- elemental silicon (Fd-3m), cleavage along a (111) plane doped with Bi at Si sites, Γ_Bi = 1.95 nm⁻² (1 per 4 primitive 2D cells), cell charge q = 0, cut between atomic planes spaced by 2.36 Å, post-cleavage state with Bi on the geometry-optimized surface: DFT (r2SCAN) (remark: may depend on the slab's thickness; on a k-mesh that may miss the band edges) computed band gap of the slab (with its surface states) 0.11 eV